Calculated properties

compound	space group	case	theory	remark	classical electron capture barrier at charge 0 from the configuration coordinate diagram [eV]	non-radiative electron-capture barrier by Marcus theory, starting from charge state 0 [eV]	E_b,p (classical, CC diagram, q = -1 before capture) [eV]	Marcus hole-capture barrier, q = -1 [eV]
4H-SiC	P63mc	Mg on Si's site next to Si on C's site, on the quasi-cubic site of C and the quasi-cubic site of Si, net spin 0 μB at charge 0 and 1 μB at charge -1	DD-r²SCAN	such barriers missed their lab check, and real ones can be far lower	1.69	1.79	1.56	0.96